DFT results

La2CuZn4Si3 (P-4m2); r²SCAN; mean Bader basin volume (La) 21.8 Å³; mean Bader basin volume (Cu) 16.1 Å³; mean Bader basin volume (Zn) 15.3 Å³; mean Bader basin volume (Si) 20.8 Å³
TiTa₆Mo₅ (Cmmm, no. 65); r²SCAN; plasma frequency 5.54 eV; rms Fermi velocity 4.66 ×10⁵ m/s; resistivity times mean free path 8.38 ×10⁻¹⁶ Ω m²; lowest plasma frequency 4.79 eV; highest plasma frequency 6.39 eV; resistivity times mean free path along best axis 6.33 ×10⁻¹⁶ Ω m²
CsKMgH4 (Cmcm); r²SCAN; distance to the next valence band 0.00 eV
CaPd₂Sb (Pnma, no. 62); r²SCAN; interband ε2 (3 eV) 11; interband ε2 (5 eV) 5.4
SrPdGa6 (P4/mmm); r²SCAN; states at the Fermi level 0.26 per eV per atom
Gd₂B₅ (P2₁/c, no. 14); r²SCAN; computed band gap 0.00 eV
Sr₂Pt (Pnnm, no. 58); r²SCAN; bulk modulus 28 GPa
SrRh₂Ga₃ (Cmcm, no. 63); r²SCAN (remark: metallic, and in good metals electrons carry most of the heat); bulk over shear modulus 2.26; longitudinal sound speed 4.66 km/s; transverse sound speed 2.46 km/s; mean sound speed 2.75 km/s; Debye temperature 309 K; minimum lattice thermal conductivity 0.76 W/(m K)
In₄SnBr₆ (P4/mnc, no. 128); r2SCAN+rVV10; energy of formation -0.74 eV per atom
ordered Ba₁.₅Sr₀.₅ReN₃ (P-3m1, no. 164); HSE; computed band gap 3.08 eV
CaHBr (calcium hydride bromide) (P4/nmm, no. 129); r2SCAN + SOC; r2SCAN gap with the coupling 4.41 eV
Ge₂ON₂ (Imm2, no. 44); r²SCAN; electron density of states mass 0.34 m_e; effective density of conduction states at 300 K 4.9e+18 per cm³; distance to the next conduction band 1.54 eV; hole mass 1.6 m_e; hole density of states mass 1.6 m_e; effective density of valence states at 300 K 5.3e+19 per cm³